Simulation summary

Cs$_{3}$As (tricesium arsenide) in P6$_{3}$cm, point defect $\mathrm{S_{As}}$, substitution level 1/6
functional: SG4
computed occupied-unoccupied gap: 0.000 eV

Ba4SrZn5 in P4/mmm, (110) surface, 8.4 Å film
functional: HSE12s
remark: doubtful: it includes the strain energy of another functional's geometry
surface energy: 0.45 J/m^2

ZrPtGa intermetallic in P$\bar{6}$2m
functional: SG4
remark: doubtful: it includes the strain energy of another functional's geometry
formation enthalpy: -1.01 eV per atom

lanthanum ruthenium germanide (LaRuGe$_{3}$) in I4mm, (100) face, 4.4 Å thick film
functional: r2SCAN
work function: 4.20 eV

Ba2Cu2SSe2 in C2/m, neutral Se-on-S antisite, 28-atom cell, from the pure elements
functional: HSE06
formation energy E$_{f}$: 0.41 eV

Ti$_{4}$RuPd intermetallic in P4/mmm, (101) face, 5.8 Å thick film
functional: r2SCAN
work function: 3.37 eV

Sr2Sn2Se3S in Cm
functional: PET-OMAD-S (machine-learned potential)
formation enthalpy: -1.29 eV per atom

Cu$_{2}$AgInTiSe$_{4}$ in P$\bar{4}$2m
functional: r2SCAN
directionally averaged hole effective mass (harmonic mean): 1.224 m0

Pt$_{9}$AuCu$_{2}$ intermetallic in P4/mmm, neutral point defect $\mathrm{v_{Au}}$, supercell of 48 atoms
functional: HISS
near-Fermi-level density of states (DOS, window half-width ≈ 0.4 eV): 0.564 states/eV per atom

1T-vanadium(IV) selenide
functional: HSE06+D3(BJ)
computed VBM–CBM gap: 0.00 eV

titanium nickel silicide (TiNiSi$_{2}$), (100)-oriented film, approximately 11 Å thick, indexed in the ordered unit cell, with Zr on the outermost Ti sites
functional: PBEsol
computed VBM–CBM gap: 0.00 eV

CaMgYZn in P4mm, (110) surface, 12.6 Å film
functional: LDA
work function: 3.29 eV

SnGeSi4 in P-3m1
functional: revTPSS
near-Fermi-level density of states (DOS, window half-width ≈ 0.4 eV): 0.125 states/eV per atom

CaNi$_{4}$Sn$_{6}$ intermetallic in I$\bar{4}$2m, (001) face, 14.0 Å thick film
functional: r2SCAN
surface energy: 0.44 J/m^2

NiIrCu$_{12}$ intermetallic in P$\bar{1}$
functional: PBEsol+DMFT
largest lasting magnetic moment of any d shell in the paramagnetic regime: 0.240 Bohr magnetons
largest unscreened (instantaneous) d-shell local moment: 0.988 Bohr magnetons
effective mass enhancement: 1.205

CsCNSe(100) slab in Pnma, 12.1 Å thick film
functional: HSE06
computed lowest direct bandgap: 4.747 eV

gallium nitride (Ga$_{13}$N$_{2}$) in R$\bar{3}$m
functional: PBEsol
formation enthalpy: 0.06 eV per atom

Zr$_{6}$MnSn$_{2}$ intermetallic in P$\bar{6}$2m, neutral point defect $\mathrm{Zr_{Sn}}$, supercell of 27 atoms
functional: r2SCAN+SOC
near-Fermi-level density of states (DOS, window half-width ≈ 0.4 eV): 1.020 states/eV per atom

Mg3IrCu2 in P-3m1, Fe substituting for Cu (site 3 of 3), 1 in 12
functional: r2SCAN
spin polarization near E$_{F}$: -6.95 %
net spin magnetic moment per cell: 3.418 Bohr magnetons
largest single-site spin moment (m$_{max}$): 3.208 Bohr magnetons

LaYAuZn in P4mm, (110) surface, 5.1 Å film
functional: r2SCAN+SOC
work function: 3.06 eV

PdFeOTe(101) slab in P4/nmm, 10.5 Å thick film
functional: BEEF-vdW
remark: doubtful: the cells may differ in a second way, such as a distortion that only some of them made, so their differences needn't come from the stated change
near-Fermi-level density of states (DOS, window half-width ≈ 0.2 eV): 0.727 states/eV per atom
spin polarization near E$_{F}$: -48.29 %
largest single-site spin moment (m$_{max}$): 3.450 Bohr magnetons

Y$_{3}$Pd$_{2}$ intermetallic in P4/mbm, (100) face, 11.5 Å thick film
functional: optB88-vdW
computed VBM–CBM gap: 0.00 eV

Zr$_{2}$Co$_{2}$Sn intermetallic in Cmmm, (100) face, 7.8 Å thick film
functional: PBEsol
work function: 3.98 eV

Nb$_{3}$Ru$_{4}$Al intermetallic in P4/mmm, (110) face, 8.7 Å thick film
functional: r2SCAN+SOC
remark: doubtful: it includes the strain energy of another functional's geometry
surface energy: 2.23 J/m^2

calcium copper oxide (CaCu$_{6}$O$_{8}$) in Fm$\bar{3}$m, neutral point defect $\mathrm{H_{i}}$, 30-atom supercell, referenced to the pure elements
functional: SevenNet-l3i5 (machine-learned potential)
formation energy E$_{f}$: -0.74 eV

Lu$_{3}$In$_{5}$ intermetallic in Cmmm
functional: HSE12+SOC
near-Fermi-level density of states (DOS, window half-width ≈ 0.4 eV): 0.409 states/eV per atom

hafnium zirconium nitride (Hf$_{4}$Zr$_{3}$N$_{8}$) in C2/m, point defect $\mathrm{Sc_{Zr}}$ (site 2 of 2), substitution level 1/6
functional: r2SCAN
remark: doubtful
substitution energy E$_{sub}$: -0.52 eV

yttrium aluminum carbide (Y$_{3}$AlC$_{3}$) in Pmma, point defect $\mathrm{Sn_{Al}}$, substitution level 1/4
functional: SOGGA
near-Fermi-level density of states (DOS, window half-width ≈ 0.4 eV): 0.315 states/eV per atom

Sb$_{2}$Se$_{2}$Te in R3m, point defect $\mathrm{Re_{Sb}}$ (next to 6 Se), 12.5% Re doping
functional: BEEF-vdW
computed occupied-unoccupied gap: 0.000 eV

hafnium titanium nitride (HfTiN) in C2/m
functional: MS-B86bl
remark: doubtful: it includes the strain energy of another functional's geometry
formation enthalpy: -1.19 eV per atom

strontium calcium telluride (SrCa$_{2}$Te$_{3}$) in Immm, (010) face, 9.6 Å thick film
functional: PBEsol
surface energy: 0.34 J/m^2

LiSbS in P2$_{1}$/m
functional: HSE06
formation enthalpy: -0.80 eV per atom